Crystal & Symmetry & Theory & Result \\
\hline
Co3Pd5 & P4/mmm & r²SCAN & average Bader volume per Co atom 10.8 Å^3; average Bader volume per Pd atom 15.3 Å^3 \\
V-Co-Pt compound VCo$_{4}$Pt & P6/mmm & r²SCAN & net magnetic moment μ 0.85 μB/atom \\